Computed values

formula & space group & method & remark & excess enthalpy over a mechanical mixture of Pm-3m SrSiO$_{3}$ and Pm-3m SrSiS$_{3}$ [meV atom⁻¹] \\
\hline
Sr$_{2}$Si$_{2}$S$_{5}$O & No. 139 & PBEsol & doubtful: the cell and its end members may not have kept one structure & 42.44 \\